Computed values

MnPd2 (Pnma, No. 62) by LDA (remark: doubtful: it includes the strain energy of another functional's geometry) => formation energy -0.11 eV/atom
Cr3MnSe8 (R-3m, No. 166) by rev-vdW-DF2 => density of states within about 0.4 eV of the Fermi level 0.562 states/eV per atom, spin polarisation near the Fermi level 63.42 %, largest spin moment on one atom 2.947 μB
Hg3ZnTe4 (Pmm2, No. 25) by SCAN+rVV10 => theoretical band gap 0.00 eV
Au2TeBr6 (R-3, No. 148) by r²SCAN+D3(BJ) => formation energy -0.37 eV/atom
CsHgInF6 (P312, No. 149) by HSE06 => density 4.740 g/cm³, mean distance to the nearest neighbour 2.224 Å, lattice constant a 6.015 Å, lattice constant c 6.286 Å, mean distance from the In site to its 6 nearest neighbours 2.093 Å
Sr4Au3Sb (I4/mmm, No. 139) by PBEsol => bulk modulus 44 GPa
C28H16N2 (C2/c, No. 15), at 1.5 GPa by vdW-DF3-opt2 => theoretical band gap 1.36 eV
Sr2PtPd3Ga4 (P-4m2, No. 115) by AM05 (remark: doubtful: it includes the strain energy of another functional's geometry) => formation energy -0.74 eV/atom